Formula, Case, Method, Result
gaseous SiF2ClI⁻, "doublet, anion of: chlorodifluoroiodosilane", ωB97X-D3(BJ), zero-point energy 0.200 eV; lowest harmonic wavenumber 91 cm-1; highest harmonic wavenumber 842 cm-1
gaseous SiF3(OSiMe3), name: trifluoro(trimethylsiloxy)silane, ωB97X-D3(BJ), zero-point energy 3.451 eV
gaseous CFClI2⁺, "doublet, rearranged, cation of: chlorofluorodiiodomethane", ωB97X-D3(BJ), zero-point energy 0.264 eV; lowest harmonic wavenumber 144 cm-1; highest harmonic wavenumber 1187 cm-1
gaseous AlH2Ph⁻, "doublet, anion of: dihydrido(phenyl)aluminium", ωB97X-D3(BJ), zero-point energy 2.782 eV
gaseous SeMe(NCO)⁻, "doublet, anion of: (isocyanato)(methyl)selenium", ωB97X-D3(BJ), zero-point energy 1.329 eV; lowest harmonic wavenumber 32 cm-1; highest harmonic wavenumber 3176 cm-1
gaseous SiH2(PMe3), name: dihydrido(trimethylphosphine)silicon, ωB97X-D3(BJ), zero-point energy 3.552 eV
gaseous RuH, name: ruthenium monohydride, ωB97X-D3(BJ), zero-point energy 0.117 eV; harmonic wavenumber 1887 cm-1
gaseous InH(NEt2), name: (diethylamido)hydridoindium, ωB97X-D3(BJ), zero-point energy 3.918 eV